HSE06 hybrid DFT predicts that F on O's site next to Y on Hf's site in HfO2 [Pca21] (charge +1, spin 1/2, on the O site with 3 Hf at a mean 2.10 Å, about C1 symmetry, nucleus: O with 2 Hf at 2.12 to 2.17 Å, 1 Y at 2.36 Å and 1 O at 2.39 Å, with the most spin) (remark: the electron may be partly the host's own) has a ¹⁷O isotropic hyperfine coupling constant of -50.2 MHz, a ¹⁷O dipolar hyperfine coupling T (A∥ = a_iso + 2T) of -105 MHz, a C_Q(¹⁷O) of -11.5 MHz, a quadrupolar asymmetry parameter η_Q of 0.13, a Voronoi spin population of the atom of 0.678 electrons and a spin-up minus spin-down s occupation in the atom's PAW sphere of 0.011 electrons.